First-principles data

According to HSE06 hybrid DFT, Y4O3S3 (P2/m) has a calculated smallest valence-to-conduction band gap at the same k-point of 1.740 eV.
According to DFT (PBEsol), MgNaHBr2 (Pmmm) (at 1.5 GPa) has a calculated smallest valence-to-conduction band gap at the same k-point of 3.942 eV.
According to r2SCAN meta-GGA, Hf2GeSiO8 (I-4m2) (+4.5% shear strain between [110] and [001]) has a calculated smallest valence-to-conduction band gap at the same k-point of 5.615 eV.
At the GW (G0W0 from PBEsol) level, GeSi3O8 (Immm) (+0.75% biaxial strain in the (001) plane) shows a calculated smallest valence-to-conduction band gap at the same k-point of 6.376 eV.
According to DFT-LDA, Sn4ZnCdO10 (Amm2) (+1% biaxial strain in the (010) plane) has a calculated smallest valence-to-conduction band gap at the same k-point of 1.028 eV.
At the HSEsol level, ZrS2 (P-3m1) shows a calculated smallest valence-to-conduction band gap at the same k-point of 2.211 eV.
At the HSE06@PBE level, a 2D slab of MoWS4 (-1% uniaxial strain in its plane, at right angles to a shortest lattice vector) shows a calculated smallest valence-to-conduction band gap at the same k-point of 2.299 eV.
At the GW (G0W0 from PBE) level, SnGeSi6 (P-42m) (at 1.5 GPa) shows a calculated smallest valence-to-conduction band gap at the same k-point of 0.524 eV.
Experimentally, GaN (F-43m) has a band gap of 3.23 eV (zincblende, direct, modulated photoreflectance). According to HSE06@PBE, zinc-blende GaN (F-43m) has a calculated smallest valence-to-conduction band gap at the same k-point of 2.874 eV.
According to RPBE+D3, Ga8Se5S3 (P3m1) has a calculated smallest valence-to-conduction band gap at the same k-point of 1.159 eV.
At the DFT (PBEsol) level, Cs2AgSbI6 (Fm-3m) shows a calculated smallest valence-to-conduction band gap at the same k-point of 1.339 eV.
At the HSE06@PBE level, SrAl2ZrO6 (Imm2) shows a calculated smallest valence-to-conduction band gap at the same k-point of 5.467 eV.
According to r2SCAN meta-GGA, β-Ge3N4 (P63/m) (+1.5% biaxial strain in the (0001) plane) has a calculated smallest valence-to-conduction band gap at the same k-point of 2.318 eV.
According to HSE06@PBE, PbSiO3 (Pm-3m) (+1.6% biaxial strain in the (111) plane) has a calculated smallest valence-to-conduction band gap at the same k-point of 4.310 eV.
At the GW (G0W0 from PBE) level, InNi2Ti2P (R3m) shows a calculated smallest valence-to-conduction band gap at the same k-point of 0.554 eV.
According to rSCAN, GeSi2N4 (P21/m) (+1.6% uniaxial strain along [010]) has a calculated smallest valence-to-conduction band gap at the same k-point of 4.332 eV.